DFT results

With MACE-MPA-0 (machine-learned potential), we obtain for HfCo2Ni2Ga3 (P-4m2) a volume per atom of 13.0 A^3/atom.
Calculations on orthorhombic Ti₃Sn with DFT-HSE06 yield a volume per atom of 17.6 A^3/atom.
Calculations on Ti4VGa3 (I4/mmm) with DFT-r2SCAN yield a volume per atom of 15.3 A^3/atom.
With SevenNet-0 (machine-learned potential), we obtain for Au3 Ni5 (Cmmm) a volume per atom of 13.6 A^3/atom.
Calculations on As1 Ba1 O3 (Fm-3m) with DFT-HSE06 yield a volume per atom of 12.9 A^3/atom.
Calculations on Co1 Hf1 Ir1 Zr1 (F-43m) with DFT-r2SCAN (remark: not the ground state) yield a volume per atom of 17.1 A^3/atom.
With GFN1-xTB (tight binding), we obtain for As3 Ga8 P4 Sb1 (P3m1) (+1% uniaxial deformation along [11-20]) a volume per atom of 23.9 A^3/atom.
Calculations on Mg2 Se1 Te3 Zn2 (P-4m2) with MACE-MPA-0 (machine-learned potential) yield a volume per atom of 30.5 A^3/atom.
Calculations on cesium sodium scandium chloride double perovskite with DFT-HSE06 yield a volume per atom of 29.8 A^3/atom.
Calculations on tetradymite-type Bi₂Te₂Se (R-3m) with GFN1-xTB (tight binding) yield a volume per atom of 28.5 A^3/atom.
Calculations on Ta₂AlC MAX phase (P6₃/mmc) (at 5 GPa) with r²SCAN+SOC yield a volume per atom of 13.9 A^3/atom.
With DFT-PBEsol, we obtain for Ni4 Ti1 Zr3 (Pmmm) a volume per atom of 15.2 A^3/atom.
With rVV10, we obtain for epsilon-indium(II) selenide a volume per atom of 30.7 A^3/atom.
Calculations on cubic dimagnesium germanide with SevenNet-0 (machine-learned potential) yield a volume per atom of 22.0 A^3/atom.
Calculations on C2 V2 Zr1 (Immm) with DFT-r2SCAN yield a volume per atom of 12.3 A^3/atom.
Calculations on Co3 Ga1 Mn5 Nb3 (P3m1) with DFT-HSE06 yield a volume per atom of 12.2 A^3/atom.